First-principles data

formula & space group & functional & average volume per atom [Å³ per atom] \\
\hline
Mg3V2O8 & R-3m, no. 166 & DFT (r2SCAN) & 11 \\
CaTaNO2 & I4/mcm & MACE-MPA-0+D3(BJ) (machine-learned potential) & 12 \\